PBEsol+SOC run on MgMn5O8 (I-4m2) (remark: not the ground state) finished: largest spin moment on one atom = 4.309 μB, largest orbital moment on one atom, in size = 0.006 μB
MS0 run on trigonal Mo3NbSe4Te4 (P3m1), Cr-on-Mo substitution (next to 6 Se), 1 in 9 finished: largest spin moment on one atom = 2.344 μB